Calculated properties

initially bare rutile GeO2(110), after replacing 1.9 O per nm² by S, 1.07 nm² cell by r²SCAN+rVV10 (remark: from a provisional projection; sensitive to the slab's thickness) → ⟨ICOHP⟩ of intact Ge–O back bonds, before modification, surface Ge sites taking up 1 added S -5.20 eV, mean ICOHP of the intact Ge–O back bonds after modification, for surface Ge bonded to 1 added S -5.10 eV
originally bare a-InGaZnO4 slab with 7.7 S atoms/nm² substituted on O sites, 1.16 nm² cell by r²SCAN+rVV10 (remark: a rebuilt layer, which a real surface needn't reach; from a provisional projection; one patch of a glass that a learned potential made; the slab may be too thin) → avg. ICOHP(Ga–O) before modification (intact back bonds, lifted surface Ga bound to 2 added S) -4.63 eV, post-modification average ICOHP of the intact back-bonds to O from a raised surface Ga coordinated to 2 added S -6.50 eV
S-substituted MgO(100) (2.8 O per nm² replaced, starting from the bare surface), 1.41 nm² cell by r²SCAN+rVV10 (remark: from a provisional projection) → ⟨ICOHP⟩ of intact Mg–O back bonds, before modification, surface Mg sites taking up 1 added S -1.36 eV, mean ICOHP of the intact Mg–O back bonds after modification, for surface Mg bonded to 1 added S -1.33 eV
anatase-phase TiO2(001) slab, bare at the start, after O → 2 Cl replacement at 5.5 O sites per nm², 1.28 nm² cell by r²SCAN+rVV10 (remark: a rebuilt layer, which a real surface needn't reach; from a provisional projection; the starting surface has a lower form) → ⟨ICOHP⟩ of intact Ti–O back bonds, before modification, surface Ti sites taking up 1 added Cl -4.54 eV, mean ICOHP of the intact Ti–O back bonds after modification, for surface Ti bonded to 1 added Cl -4.69 eV
1.7 HF nm⁻² on initially bare hexagonal La2O3(0001), 1.20 nm² cell by r²SCAN+rVV10 (remark: a rebuilt layer, which a real surface needn't reach; from a provisional projection) → ⟨ICOHP⟩ of intact La–O back bonds, before modification, surface La sites taking up 1 added F -3.25 eV, mean ICOHP of the intact La–O back bonds after modification, for surface La bonded to 1 added F -3.17 eV
initially bare monoclinic WO3 (001) surface after exchanging 3.7 O nm⁻² for 2 Cl apiece, 1.08 nm² cell by r²SCAN+rVV10 (remark: from a provisional projection) → ⟨ICOHP⟩ of intact W–O back bonds, before modification, surface W sites taking up 1 added Cl -6.62 eV, mean ICOHP of the intact W–O back bonds after modification, for surface W bonded to 1 added Cl -6.83 eV